Cu2BeSiTe4 (I-4); r2SCAN+rVV10; mass per unit volume 5.66 g cm⁻³; signed distance to the hull of all other phases (positive above) 7 meV per atom; cohesive energy per atom 3.55 eV/atom
ScTiSn (P4/nmm); r²SCAN; mass per unit volume 5.41 g cm⁻³; signed distance to the hull of all other phases (positive above) -11 meV per atom; cohesive energy per atom 4.56 eV/atom; electronic density of states at the Fermi level N(EF) 0.63 per eV per atom
FeVSbO6 (P42nm); r2SCAN+U; mass per unit volume 5.63 g cm⁻³; signed distance to the hull of all other phases (positive above) -3 meV per atom
gamma-K2CO3; r2SCAN+rVV10; mass per unit volume 2.55 g cm⁻³; signed distance to the hull of all other phases (positive above) -261 meV per atom; cohesive energy per atom 4.97 eV/atom; vs observed: density 2.428 g/cm³ (monoclinic)
Cu2HfSe3 (Cc); r²SCAN; mass per unit volume 6.56 g cm⁻³; signed distance to the hull of all other phases (positive above) 150 meV per atom; cohesive energy per atom 4.35 eV/atom
Bi3InS6 (P21/m); r²SCAN; mass per unit volume 5.79 g cm⁻³; signed distance to the hull of all other phases (positive above) 41 meV per atom; cohesive energy per atom 3.15 eV/atom
Cs2Cd3Te4 (Ibam); GGA-PBEsol; mass per unit volume 5.51 g cm⁻³; signed distance to the hull of all other phases (positive above) -21 meV per atom; vs observed: Cs2Cd3Te4 (phase not stated): density 5.54 g/cm³
Na2Cu3O6 (C2/m); r²SCAN; mass per unit volume 4.28 g cm⁻³; cohesive energy per atom 3.69 eV/atom; electronic density of states at the Fermi level N(EF) 0.229 per eV per atom